- PdSc2NpO8 [Cmmm]: r²SCAN mean electron effective mass 1.40 electron masses
- monoclinic C₁₆H₁₂Cl₄N₂ [P2₁/c, monoclinic]: r²SCAN + SOC valence spin splitting 0.00 meV, valence spin splitting coefficient α 0.00 eV Å, conduction spin splitting 0.00 meV, conduction spin splitting coefficient α 0.00 eV Å